intermetallic LaPdZnGa2 (space group I-4m2) was studied in r2SCAN+D3(BJ)-ATM, where its formation energy equals -0.70 eV/atom.
InGa2Sb3 (indium gallium antimonide) (space group C2/m) was studied in PBEsol, where its formation energy equals -0.02 eV/atom.